DFT results

We ran r²SCAN+rVV10 on V2MoO8 (Cm) and found that its energy separation between the two highest valence bands is 0.04 eV.
We ran r2SCAN on K2PtS2 (Immm) and found that its energy separation between the two highest valence bands is 0.90 eV.
We ran r2SCAN on Tl2PbTa2O7 (I4/mmm) and found that its energy separation between the two highest valence bands is 0.04 eV.
We ran r²SCAN+rVV10 on LaAlTe3 (C2/m) and found that its energy separation between the two highest valence bands is 0.61 eV.
We ran r²SCAN+rVV10 on H2Si2O3 (R-3) and found that its energy separation between the two highest valence bands is 0.36 eV.
When Ba2Ag8S7 (Pmn21) is calculated with r2SCAN, the energy separation between the two highest valence bands is 0.00 eV.
We ran r2SCAN on AgBO2 (C2/m) and found that its energy separation between the two highest valence bands is 0.53 eV.
When SnB4S7 (Pmn21) is calculated with r2SCAN, the energy separation between the two highest valence bands is 0.35 eV.
When C20H10Br2N2 (C2/c) is calculated with r²SCAN+rVV10, the energy separation between the two highest valence bands is 0.00 eV.
We ran r2SCAN on CoSbP (Pbca) and found that its energy separation between the two highest valence bands is 0.11 eV.
We ran r2SCAN on Sm2ReO5 (P4/n) and found that its energy separation between the two highest valence bands is 0.00 eV.
When ordered Cs0.75K0.25Br (Cmmm) is calculated with r²SCAN+rVV10, the energy separation between the two highest valence bands is 0.00 eV.
When Ca2AgSbO6 (P21/m) is calculated with r2SCAN, the energy separation between the two highest valence bands is 0.00 eV.
When Ra2YBiO6 (Fm-3m) is calculated with r2SCAN, the energy separation between the two highest valence bands is 0.00 eV.
We ran r2SCAN on Na3Er(PO4)2 (C2/m) and found that its energy separation between the two highest valence bands is 0.09 eV.
When AlThSbO6 (P312) is calculated with r2SCAN, the energy separation between the two highest valence bands is 0.13 eV.
When Sr4Nb2O9 (P63/m) is calculated with r2SCAN, the energy separation between the two highest valence bands is 0.00 eV.
We ran r2SCAN on Ca3C3Br2 (Cmcm) and found that its energy separation between the two highest valence bands is 0.00 eV.
We ran r²SCAN+rVV10 on Na2SiO2(OH)2·4H2O (P-1) and found that its energy separation between the two highest valence bands is 0.00 eV.
We ran r²SCAN+rVV10 on SrPb3S4 (Cmmm) and found that its energy separation between the two highest valence bands is 1.49 eV.
When Na2Pb3ThSe6 (C2/m) is calculated with r²SCAN+rVV10, the energy separation between the two highest valence bands is 0.31 eV.
When Pr4O4(PO4)Cl (Pmn21) is calculated with r2SCAN, the energy separation between the two highest valence bands is 0.00 eV.
We ran r²SCAN+rVV10 on Na2Sr3Br8 (C2/m) and found that its energy separation between the two highest valence bands is 0.03 eV.
We ran r2SCAN on CuCoS2 (P21/m) and found that its energy separation between the two highest valence bands is 0.00 eV.